First-principles data

formula	system	method	kinetic energy of the N along the normal (at 38.28 fs) [eV]	kinetic energy of the N along the normal (at 45.78 fs) [eV]	kinetic energy of the N along the normal (at 57.66 fs) [eV]	kinetic energy of the N along the normal (at 72.64 fs) [eV]	kinetic energy of the N along the normal (at 86.63 fs) [eV]
bare θ-TaN(0001), ending in Ta	recoil ejection of N from the surface, kick along the outward normal to the N atom, which has 6 N-Ta bonds to the surface and lies 1.47 Å below the highest atom, 0.89 nm² cell at 0 K, one trajectory after a recoil of 11.13 eV	r2SCAN molecular dynamics	3.30	1.91	1.12	0.77	0.64